Compound, Case, Method, Remark, Result
underdense amorphous InGaZnO₄ of density 4.75 g/cm³, "In atom (bonded to 6 O at 2.08 to 2.64 Å), defect-free, quenched sample 6", LAK on r2SCAN geometries, "such values missed their lab check, which had only other elements; a learned potential made the glass; the sign means little, as η is near 1", quadrupole coupling C_Q of ¹¹⁵In -210 MHz
"amorphous mixed oxide of indium, gallium and zinc in the atomic proportions 5:1:6", "In atom (bonded to 5 O; 3.85 Å from the defect) at an O vacancy holding one H (charge +1; as H on metal; the missing O was bonded to 1 In, 1 Ga and 1 Zn; nearest metals Ga at 1.8 Å, Zn at 2.0 Å, In at 2.5 Å, Zn at 3.3 Å and In at 3.8 Å)", LAK on r2SCAN geometries, "such values missed their lab check, which had only other elements; a learned potential made the glass", quadrupole coupling C_Q of ¹¹⁵In 320 MHz
am-In₂O₃, "In atom (bonded to 5 O at 2.06 to 2.29 Å), defect-free, quenched sample 1", r²SCAN, "such values missed their lab check, which had only other elements; a learned potential made the glass", quadrupole coupling C_Q of ¹¹⁵In 381 MHz; field-gradient asymmetry η 0.74
amorphous In-Ga-Zn oxide (In:Ga:Zn = 4:1:1), "In atom (bonded to 5 O; 3.70 Å from the defect) at an O vacancy holding one H (charge +1; as H on metal; the missing O was bonded to 3 In and 1 Zn; nearest metals Zn at 1.9 Å, In at 2.1 Å, In at 2.2 Å, In at 2.4 Å and In at 3.6 Å)", r²SCAN, "such values missed their lab check, which had only other elements; a learned potential made the glass", quadrupole coupling C_Q of ¹¹⁵In -218 MHz; field-gradient asymmetry η 0.74
amorphous In-Zn mixed oxide with a molar In-to-Zn ratio of 1:1, "In atom (bonded to 6 O at 2.12 to 2.45 Å), defect-free, quenched sample 1", r2SCAN with semicore states, "such values missed their lab check, which had only other elements; a learned potential made the glass", quadrupole coupling C_Q of ¹¹⁵In 139 MHz
"amorphous mixed oxide of indium, gallium and zinc in the atomic proportions 2:2:1", "In atom (bonded to 6 O; to 5 O without the defect; 2.81 Å from the defect) at interstitial H (charge -1; as a hydroxyl; nearest metals In at 2.6 Å, In at 2.6 Å, In at 2.7 Å, Ga at 2.8 Å and In at 2.8 Å)", r²SCAN, "such values missed their lab check, which had only other elements; a learned potential made the glass; it may ionize in a larger cell; metals trap two of the electrons, and in HSE06 such forms are almost never as stable as charge +1; the sign means little, as η is near 1", quadrupole coupling C_Q of ¹¹⁵In 229 MHz; field-gradient asymmetry η 0.98
"amorphous mixed oxide of indium, gallium and zinc in the atomic proportions 5:1:3", "In atom (bonded to 4 O; to 5 O without the defect; 2.58 Å from the defect) at an O vacancy (charge +2; the missing O was bonded to 4 In; nearest metals In at 2.1 Å, In at 2.4 Å, In at 2.5 Å, In at 2.6 Å and Zn at 3.7 Å)", LAK on r2SCAN geometries, "such values missed their lab check, which had only other elements; a learned potential made the glass", quadrupole coupling C_Q of ¹¹⁵In 320 MHz
amorphous In-Ga mixed oxide with a molar In-to-Ga ratio of 2:1, "In atom (bonded to 5 O; 3.72 Å from the defect) at interstitial H (charge +1; as a hydroxyl; nearest metals Ga at 2.5 Å, Ga at 2.6 Å, In at 2.7 Å, In at 2.8 Å and In at 2.9 Å)", HSE06 on r2SCAN geometries, "such values missed their lab check, which had only other elements; a learned potential made the glass; the sign means little, as η is near 1", quadrupole coupling C_Q of ¹¹⁵In -209 MHz
amorphous In-Zn mixed oxide with a molar In-to-Zn ratio of 2:1, "In atom (bonded to 6 O; 3.35 Å from the defect) at interstitial H (charge -1; as H on metal; nearest metals Zn at 1.6 Å, Zn at 1.7 Å, In at 3.0 Å, Zn at 3.3 Å and In at 3.4 Å)", r²SCAN, "such values missed their lab check, which had only other elements; a learned potential made the glass; usually not the lowest form at this charge", quadrupole coupling C_Q of ¹¹⁵In 276 MHz; field-gradient asymmetry η 0.33
amorphous In-Zn oxide (In:Zn = 1:3), "In atom (bonded to 6 O; 3.66 Å from the defect) at an O vacancy (charge +2; the missing O was bonded to 4 Zn; nearest metals Zn at 2.4 Å, Zn at 2.5 Å, Zn at 2.6 Å, Zn at 2.6 Å and Zn at 3.3 Å)", HSE06 on r2SCAN geometries, "such values missed their lab check, which had only other elements; a learned potential made the glass; includes a lasting rearrangement of the glass", quadrupole coupling C_Q of ¹¹⁵In -239 MHz
amorphous In-Zn mixed oxide with a molar In-to-Zn ratio of 5:1, "In atom (bonded to 6 O; 2.56 Å from the defect) at an O vacancy holding two H (charge +2; as one H on metal and a hydroxyl; the missing O was bonded to 3 In; nearest metals In at 2.1 Å, In at 2.1 Å, In at 2.3 Å, In at 3.4 Å and In at 3.6 Å)", HSE06 on r2SCAN geometries, "such values missed their lab check, which had only other elements; a learned potential made the glass; includes a lasting rearrangement of the glass", quadrupole coupling C_Q of ¹¹⁵In -117 MHz
amorphous In-Ga-Zn oxide (In:Ga:Zn = 10:1:1), "In atom (bonded to 5 O; 3.11 Å from the defect) at interstitial H (charge -1; as H on metal; nearest metals In at 1.9 Å, In at 2.0 Å, Ga at 2.8 Å, Ga at 3.0 Å and In at 3.1 Å)", r²SCAN, "such values missed their lab check, which had only other elements; a learned potential made the glass; usually not the lowest form at this charge", quadrupole coupling C_Q of ¹¹⁵In 143 MHz; field-gradient asymmetry η 0.62
amorphous In-Ga-Zn oxide (In:Ga:Zn = 3:1:1), "In atom (bonded to 6 O; to 7 O without the defect; 3.85 Å from the defect) at an O vacancy (charge +2; the missing O was bonded to 2 In and 1 Ga; nearest metals Ga at 1.9 Å, In at 2.2 Å, In at 2.2 Å, In at 3.4 Å and In at 3.8 Å)", r²SCAN, "such values missed their lab check, which had only other elements; a learned potential made the glass; includes a lasting rearrangement of the glass", quadrupole coupling C_Q of ¹¹⁵In -357 MHz; field-gradient asymmetry η 0.70
"amorphous mixed oxide of indium, gallium and zinc in the atomic proportions 2:1:2", "In atom (bonded to 5 O and 1 H; to 6 O without the defect; 2.16 Å from the defect) at an O vacancy holding two H (charge 0; as two H on metals; the missing O was bonded to 2 In, 1 Ga and 1 Zn; nearest metals Zn at 1.9 Å, In at 2.2 Å, Ga at 2.3 Å, In at 2.6 Å and Zn at 3.1 Å)", r²SCAN, "such values missed their lab check, which had only other elements; a learned potential made the glass; includes a lasting rearrangement of the glass", quadrupole coupling C_Q of ¹¹⁵In -221 MHz; field-gradient asymmetry η 0.86
amorphous In-Ga mixed oxide with a molar In-to-Ga ratio of 1:1, "In atom (with a share of the trapped electrons; neighbours O at 2.10, 2.13, 2.28, 2.28 and 2.40 Å; nearest metal Ga at 2.76 Å; 1.99 Å from the defect) at an O vacancy (charge 0; the missing O was bonded to 3 In and 1 Ga; nearest metals Ga at 1.7 Å, In at 2.0 Å, In at 2.5 Å, In at 2.7 Å and In at 3.2 Å)", r²SCAN, "such values missed their lab check, which had only other elements; a learned potential made the glass; it may ionize in a larger cell; the sign means little, as η is near 1", quadrupole coupling C_Q of ¹¹⁵In -268 MHz; field-gradient asymmetry η 0.89
"amorphous mixed oxide of indium, gallium and zinc in the atomic proportions 4:2:3", "In atom (bonded to 6 O; 3.57 Å from the defect) at an O vacancy holding one H (charge +1; as H on metal; the missing O was bonded to 3 In and 1 Zn; nearest metals In at 2.1 Å, In at 2.3 Å, Zn at 2.4 Å, In at 2.7 Å and Zn at 3.1 Å)", r²SCAN, "such values missed their lab check, which had only other elements; a learned potential made the glass", quadrupole coupling C_Q of ¹¹⁵In 226 MHz; field-gradient asymmetry η 0.62
amorphous In-Ga-Zn oxide (In:Ga:Zn = 3:1:2), "In atom (bonded to 5 O at 2.08 to 2.16 Å), defect-free, quenched sample 1", LAK on r2SCAN geometries, "such values missed their lab check, which had only other elements; a learned potential made the glass", quadrupole coupling C_Q of ¹¹⁵In -218 MHz